Calculated properties

crystal	system	method	remark	result
gaseous MoH4	name: molybdenum tetrahydride	B2GP-PLYP-D3(BJ)//ωB97X-D3(BJ)	not checked against measurements	ionization energy without geometry relaxation 9.41 eV; adiabatic IP (cation undergoes rearrangement) 7.88 eV; vertical electron affinity 0.56 eV; adiabatic electron affinity (AEA) 1.17 eV; anion VDE 1.65 eV
gaseous Sn(NH2)2	name: diamidotin	ωB97M-V//ωB97X-D3(BJ)	not checked against measurements	ionization energy without geometry relaxation 8.96 eV; ionization energy (adiabatic) 8.49 eV; adiabatic electron affinity (AEA) 0.07 eV; anion VDE 0.55 eV
gaseous CH2Br	name: bromomethyl radical	B2GP-PLYP-D3(BJ)//ωB97X-D3(BJ)	not checked against measurements	ionization energy without geometry relaxation 8.65 eV; vertical electron affinity 0.12 eV; adiabatic electron affinity (AEA) 0.80 eV; anion VDE 1.71 eV
gaseous NiCl2(OMe2)	name: dichloro(dimethyl ether)nickel	PBE0-D3(BJ)//ωB97X-D3(BJ)	not checked against measurements	ionization energy without geometry relaxation 9.88 eV; vertical electron affinity 1.86 eV; adiabatic EA with the anion optimized to a complex of weakly interacting fragments 2.22 eV; negative-ion vertical detachment energy (ion made up of loosely held fragments) 3.13 eV
gaseous Ru(OH)2	name: dihydroxoruthenium	r2SCAN-D4//ωB97X-D3(BJ)	not checked against measurements	ionization energy without geometry relaxation 8.82 eV; vertical electron affinity 1.30 eV; adiabatic electron affinity (AEA) 1.46 eV; anion VDE 1.56 eV
gaseous Zr(NH2)2	name: diamidozirconium	PBE0-D3(BJ)//ωB97X-D3(BJ)	not checked against measurements; a ground state's spin is unsure; not a one-electron transition, so may not be a spectrum's first strong band	ionization energy without geometry relaxation 6.08 eV
gaseous AlMe3(PH3)	name: trimethyl(phosphine)aluminium	r2SCAN-D4//ωB97X-D3(BJ)	not checked against measurements	ionization energy without geometry relaxation 8.68 eV; ionization energy (adiabatic) 7.94 eV
gaseous Zr(OMe)2	name: dimethoxozirconium	r2SCAN-D4//ωB97X-D3(BJ)	not checked against measurements; a ground state's spin is unsure	ionization energy without geometry relaxation 5.86 eV; ionization energy (adiabatic) 5.64 eV; vertical electron affinity 0.31 eV; adiabatic electron affinity (AEA) 0.54 eV